| Formula | Space group | Case | Method | V/N [A^3/atom] |
|---|---|---|---|---|
| Ag2Rh5 | I4/mmm | - | r2SCAN+D3(BJ)-ATM | 14.6 |
| Ca$_3$Sn$_2$PbTe$_6$ | C2/m, monoclinic | (001) biaxial strain, ε = +0.5% | DFT-HSE06 | 33.0 |
| SbNS$_2$F$_6$ | C2/m, monoclinic | under an applied pressure of 2 GPa | PET-OMat-S+D3(BJ) (machine-learned potential) | 15.3 |
| MgZn$_5$S$_2$Te$_4$ | P3m1, trigonal | - | DFT-HSE06 | 26.6 |